We ran PET-OMat-S (machine-learned potential) on CuRu4Nb3 (I4/mmm, tetragonal) and found that its shear modulus (Hill average) is 75.64 GPa, its Young's modulus (Hill average) is 203.3 GPa, its elastic constant C11 is 345.4 GPa, its elastic constant C12 is 136.9 GPa, its elastic constant C13 is 169.4 GPa and its elastic constant C33 is 307.8 GPa.

When Cu7Co5 (Cmmm, orthorhombic) is calculated with EAM (force field), the shear modulus (Hill average) is 59.03 GPa, the Young's modulus (Hill average) is 154.0 GPa, the Poisson's ratio (Hill average) is 0.305, the longitudinal speed of sound in a polycrystal is 4.862 km/s, the transverse speed of sound in a polycrystal is 2.578 km/s and the elastic Debye temperature is 379.8 K.

We ran MACE-MPA-0 (machine-learned potential) on Ni5Pd (C2/m, monoclinic) and found that its shear modulus (Hill average) is 85.24 GPa, its Young's modulus (Hill average) is 224.1 GPa, its Poisson's ratio (Hill average) is 0.314, its longitudinal speed of sound in a polycrystal is 5.783 km/s, its transverse speed of sound in a polycrystal is 3.010 km/s and its elastic Debye temperature is 440.9 K.

We ran MACE-MPA-0 (machine-learned potential) on InCuFe2Te4 (I-42m) and found that its shear modulus (Hill average) is 17.30 GPa, its Young's modulus (Hill average) is 46.11 GPa, its Poisson's ratio (Hill average) is 0.333, its longitudinal speed of sound in a polycrystal is 3.514 km/s, its transverse speed of sound in a polycrystal is 1.759 km/s and its elastic Debye temperature is 189.7 K.

We ran MACE-MPA-0 (machine-learned potential) on Cd2Au2Ca3Sb4 (P-3m1, trigonal) and found that its shear modulus (Hill average) is 19.28 GPa, its Young's modulus (Hill average) is 50.50 GPa, its elastic constant C11 is 88.81 GPa, its elastic constant C12 is 44.95 GPa, its elastic constant C13 is 23.13 GPa and its elastic constant C33 is 56.78 GPa.

When ZnMgRb2F6 (Fm-3m, cubic) (on the lattice of Rb2MgCdF6) is calculated with PET-MAD-S 1.6 (machine-learned potential), the shear modulus (Hill average) is 29.15 GPa, the Young's modulus (Hill average) is 72.91 GPa, the elastic constant C11 is 74.17 GPa, the elastic constant C12 is 36.03 GPa, the elastic constant C44 is 38.74 GPa and the Poisson's ratio (Hill average) is 0.251.

We ran SevenNet-0 (machine-learned potential) on Co12LaB6 (R-3m, rhombohedral) and found that its shear modulus (Hill average) is 78.78 GPa, its Young's modulus (Hill average) is 208.8 GPa, its elastic constant C11 is 310.6 GPa, its elastic constant C12 is 148.1 GPa, its elastic constant C13 is 145.6 GPa and its elastic constant C33 is 291.1 GPa.

When Al3In3As5Sb (P3m1, trigonal) is calculated with PET-MAD-S 1.6 (machine-learned potential), the shear modulus (Hill average) is 29.58 GPa, the Young's modulus (Hill average) is 76.10 GPa, the elastic constant C11 is 101.2 GPa, the elastic constant C12 is 39.69 GPa, the elastic constant C13 is 33.35 GPa and the elastic constant C33 is 119.6 GPa.